First-principles data

[PBE0-D3(BJ)//ωB97X-D3(BJ)] reaction RuBr2(CO)(g) + e⁻ → RuBr2⁺(g) + CO(g) + 2e⁻ (remark: not checked against measurements; a ground state's spin is unsure): reaction threshold energy from thermochemistry at 0 K = 10.80 eV